DFT results

formula & case & method & remark & IR intensity increase ΔI per cell, as one line of the same peak height [km/mol] \\
\hline
bare Ir(111) surface & gain peak (mostly the symmetric C-H stretch of CH3 bonded to Ga) in the infrared difference spectrum (after less before, reacting groups only, field normal to the surface, 20 cm-1 line width) of the step GaMe3 → GaMe2* + Me*, 1.0 nm² per periodic cell & r2SCAN+rVV10 & not checked against measurements; the product may have lower forms & 9.0 \\
α-cristobalite SiO2(101) with 4.9 single silanols per nm² & gain peak (mostly the O-H stretch of OH bonded to Si) in the infrared difference spectrum (after less before, reacting groups only, field normal to the surface, 20 cm-1 line width) of the step O-H* + RuCpEt(CO)2 → O-Ru(C5H5)(CO)2* + C2H6, 1.6 nm² cell & r2SCAN+rVV10 & not checked against measurements; the product may have lower forms & 5.7 \\
adsorbate-free Si(100) with tilted dimers in a p(2×2) arrangement & gain peak (mostly the C-H stretch of CH3 bonded to N) in the infrared difference spectrum (after less before, reacting groups only, field normal to the surface, 20 cm-1 line width) of the step HfCp(NMe2)3 → Hf(C5H5)(NMe2)2* + NMe2*, 1.2 nm² per periodic cell & r2SCAN+rVV10 & not checked against measurements; the product may have lower forms & 27 \\
hydroxylated α-Al2O3(0001) (15.3 bridging OH/nm²) & gain peak (mostly the bend of OH bonded to three Al) in the infrared difference spectrum (after less before, reacting groups only, field normal to the surface, 20 cm-1 line width) of the step O-SiMe3* + AlMe3 → O-AlMe2* + SiMe4 (earlier: SiMe3(NMe2) binds at O-H and loses NMe2 as HNMe2), 1.4 nm² per periodic cell & r2SCAN+rVV10 & not checked against measurements; the product may have lower forms & 8.2 \\